crystal  space group  system  method  remark  result
trigonal ordered MgSe₀.₅Te₀.₅  P3m1  at 4.5 GPa  r2SCAN  -  lowest Γ-point phonon frequency excluding acoustic modes (imaginary reported as negative) 42.53 cm⁻¹; directionally averaged lattice thermal conductivity κL at 300 K 6.966 W/(m K); κL (⊥ c, 300 K) 7.256 W/(m K); lattice thermal conductivity κL along c at 300 K 6.387 W/(m K); Tr(κL)/3 at 300 K with zero isotopic mass variance 7.215 W/(m K)
tetragonal Au₂ZnSiTe₄  I4̄  on the lattice of Ag2ZnSiTe4  r2SCAN  -  lowest Γ-point phonon frequency excluding acoustic modes (imaginary reported as negative) 15.82 cm⁻¹
cubic Mg₆TiO₈  Fm3̄m  -  LDA+U  -  V/N 9.7 Å³ per atom
trigonal In₃Al₃P₂Sb₄  P3m1  -  r2SCAN  -  E_form -0.28 eV atom⁻¹
tetragonal BaMgAg₂Al  I4̄m2  -  HSE06  -  bulk modulus K 41 GPa
hexagonal ZrNi₂Zn₃  P6/mmm  -  PBEsol  -  in-plane ρλ product 13.49 10⁻¹⁶ Ω m²; out-of-plane (c-axis) ρλ product 7.949 10⁻¹⁶ Ω m²; Hill-averaged Poisson ratio 0.309; aggregate compressional wave velocity VP 5.432 km/s; transverse sound velocity vt of the polycrystalline aggregate 2.857 km/s; elastic Debye temperature θD 396.7 K
tetragonal TiTaWAl  P4mm  -  HSE12s+SOC  -  DOS within ~0.4 eV of EF 0.420 states/eV per atom
rhombohedral TaWMoN₃  R3  -  LAK  -  DOS within ~0.2 eV of EF 0.499 states/eV per atom
tetragonal SrMg₂Hf₂O₇  I4/mmm  -  r2SCAN  -  mass per unit volume 6.743 g/cc; average nearest-neighbor distance 2.133 Å; cell length a 4.136 Å; c lattice constant 17.42 Å; mean distance between the hafnium site and the 5 closest atoms 2.060 Å
NiAg2Sn2  P-6m2  on the lattice of NiCu2Sn2  PBEsol  -  DOS within ~0.2 eV of EF 0.243 states/eV per atom
Cs3KTe2  P-4m2  -  PBEsol  -  elastic Debye temperature θD 98.06 K
rhombohedral MnPtBr₆  R3̄  -  PBEsol  not the ground state  lowest Γ-point phonon frequency excluding acoustic modes (imaginary reported as negative) 58.83 cm⁻¹